Computed values

With r²SCAN+rVV10, we obtain for Cu3Au(111) on BeO(11−20) an interface spacing of 2.40 Å.